First-principles data

- diamond cubic Si [Fd-3m], C on Si's site next to Sb on Si's site, charge -1: DFT (r2SCAN) (remark: such values missed their lab check; one k-point can split like atoms by about 0.3 eV; the frozen core may make Si's shifts 10 to 20% too large) initial-state ΔBE(Si 2p) vs. defect-free crystal (single atom at r = 2.4 Å from defect center) 0.03 eV, initial-state Si 2p core-level binding-energy shift relative to the perfect crystal, averaged over 2 atoms 2.5 Å from the defect center 0.00 eV, initial-state ΔBE(Si 2p) vs. defect-free crystal (single atom at r = 3.4 Å from defect center) -0.13 eV, initial-state Si 2p core-level binding-energy shift relative to the perfect crystal, averaged over 2 atoms 3.5 Å from the defect center -0.19 eV, initial-state ΔBE(Si 2p) vs. defect-free crystal (single atom at r = 3.7 Å from defect center) -0.17 eV, initial-state Si 2p core-level binding-energy shift relative to the perfect crystal, averaged over 4 atoms 3.8 Å from the defect center -0.18 eV